First-principles data

Q: What does PET-OMat-S (machine-learned potential) give for ScGa2Al2N5 (C2/m, #12)?
A: The volume is 9.6 Å³ per atom.

Q: What does DFT-LDA give for Ca2TiNbO6 (P4/mmm, #123)?
A: The density of states within about 0.2 eV of the Fermi level is 0.190 states/eV per atom.

Task: estimate the r2SCAN+D3(BJ) result for YNbSe2Te2 (P-6m2, #187).
Answer: volume 27.4 Å³ per atom

Task: estimate the HSE03 result for Li5Cl4Br (I4/mmm) (at 12 GPa).
Answer: calculated smallest direct gap 7.269 eV

Task: estimate the r2SCAN meta-GGA result for InGa4N5 (I-4m2, #119).
Answer: volume 12.2 Å³ per atom

Task: estimate the GGA-PBEsol result for Cs2HgCl4 (P2_1, #4) (remark: doubtful).
Answer: hole mass (harmonic mean over directions) 1.415 m_e

Task: estimate the r2SCAN meta-GGA result for zinc-blende SiGe (+3.6% shear strain between [110] and [001]).
Answer: mean distance to the nearest neighbour 2.381 Å, shortest distance from Ge to its first shell of neighbours 2.381 Å and longest distance from Ge to its first shell of neighbours 2.423 Å

Task: estimate the PET-MAD-S 1.6 (machine-learned potential) result for BaSrRuO4 (I4mm, #107).
Answer: volume 14.4 Å³ per atom